Crystal; Symmetry; Theory; Result; expt.
SrPbS2; R-3m, no. 166; r2SCAN meta-GGA; "calculated density 5.46 g/cm³; signed distance to the hull of all other phases (positive above) 24 meV atom⁻¹"; -
HoZn3; Pnma, no. 62; r2SCAN meta-GGA; "calculated density 8.47 g/cm³; signed distance to the hull of all other phases (positive above) -8 meV atom⁻¹; DOS at the Fermi level 0.42 per eV per atom"; -
AlCrTe2; I-42d, no. 122; r²SCAN+rVV10; "calculated density 4.65 g/cm³; signed distance to the hull of all other phases (positive above) 162 meV atom⁻¹; cohesive energy (E_coh) 3.42 eV/atom"; -
Sc2HfSe4; Cmmm, no. 65; r2SCAN meta-GGA; "calculated density 6.16 g/cm³; signed distance to the hull of all other phases (positive above) 20 meV atom⁻¹; cohesive energy (E_coh) 5.27 eV/atom; DOS at the Fermi level 0.47 per eV per atom"; -
TiGe2O6; C2, no. 5; r2SCAN meta-GGA; "calculated density 3.55 g/cm³; signed distance to the hull of all other phases (positive above) 82 meV atom⁻¹; cohesive energy (E_coh) 5.52 eV/atom"; -
Sr4Zr3(CN2)10; P2_12_12, no. 18; r2SCAN meta-GGA; "calculated density 2.81 g/cm³; signed distance to the hull of all other phases (positive above) 23 meV atom⁻¹; cohesive energy (E_coh) 6.07 eV/atom"; -
LiSbSe2; Fd-3m, no. 227; r2SCAN meta-GGA; "calculated density 5.12 g/cm³; signed distance to the hull of all other phases (positive above) 19 meV atom⁻¹; cohesive energy (E_coh) 2.99 eV/atom"; -
CaBr2; P-3m1, no. 164; r²SCAN+rVV10; "calculated density 3.44 g/cm³; signed distance to the hull of all other phases (positive above) -857 meV atom⁻¹; cohesive energy (E_coh) 4.02 eV/atom"; CaBr2 (Pnnm): density = 3.35 g/cm³ (298 K), cohesive energy = 257.3 kcal/mol (experimental atomization energy per formula unit)
Mg6Al6As8S15; P2/m, no. 10; r²SCAN+rVV10; "calculated density 3.10 g/cm³; signed distance to the hull of all other phases (positive above) 33 meV atom⁻¹; cohesive energy (E_coh) 4.08 eV/atom"; -
Ca2Pd3Si; R-3m; r2SCAN meta-GGA; "calculated density 6.51 g/cm³; signed distance to the hull of all other phases (positive above) -17 meV atom⁻¹; cohesive energy (E_coh) 4.35 eV/atom; DOS at the Fermi level 0.24 per eV per atom"; -
Cs2HF; P4/mmm, no. 123; r²SCAN+rVV10; "calculated density 4.82 g/cm³; signed distance to the hull of all other phases (positive above) 31 meV atom⁻¹; cohesive energy (E_coh) 2.77 eV/atom"; -
ScVPt; F-43m, no. 216; DFT (PBE); "calculated density 7.95 g/cm³; signed distance to the hull of all other phases (positive above) 500 meV atom⁻¹; cohesive energy (E_coh) 5.33 eV/atom; DOS at the Fermi level 0.99 per eV per atom"; -
CuNbCl6; P1, no. 1; r²SCAN+D4; "calculated density 3.20 g/cm³; signed distance to the hull of all other phases (positive above) -9 meV atom⁻¹"; -
SrBr2; Pnma; r²SCAN+rVV10; "calculated density 4.02 g/cm³; signed distance to the hull of all other phases (positive above) 12 meV atom⁻¹; cohesive energy (E_coh) 4.05 eV/atom"; SrBr2 (P4/n): density = 4.22 g/cm³ (288 to 298 K), cohesive energy = 271.8 kcal/mol (298 K)
KNa2CuO2; C2/m, no. 12; r²SCAN+rVV10; "calculated density 3.16 g/cm³; cohesive energy (E_coh) 3.42 eV/atom"; -
half-Heusler ScPdSb; F-43m, no. 216; r2SCAN meta-GGA; "calculated density 7.11 g/cm³; signed distance to the hull of all other phases (positive above) -202 meV atom⁻¹; cohesive energy (E_coh) 4.70 eV/atom"; -